r²SCAN+D3(BJ) gives Zr$_2$MoWSe$_8$ (space group Pm, #6) (2/2 superlattice) a mean interatomic distance between molybdenum and its 6 nearest neighbouring atoms of 2.563 Å and a mean interatomic distance between tungsten and its 6 nearest neighbouring atoms of 2.563 Å.